Computed values

formula; space group; case; functional; result
SrNbO₄; #2; -; r2SCAN+rVV10; formation energy -2.9 eV per atom
Y₃MgN; #221; neutral V_{N}, N-rich; r2SCAN; formation energy 4.3 eV